Simulation summary

Task: estimate the r2SCAN result for InIr2Co2Fe3 (Pmmm, no. 47) (remark: doubtful: it includes the strain energy of another functional's geometry).
Answer: energy relative to the composition-weighted average of Fe3Ir4In and Fe3Co4In in their Pmmm forms -15.71 meV atom⁻¹

Task: estimate the PW91 result for V_Ba^0 in cubic ZrBaO3 (Pm-3m, no. 221) (40-atom cell, from the pure elements) (remark: doubtful: it includes the strain energy of another functional's geometry).
Answer: E_form 8.0 eV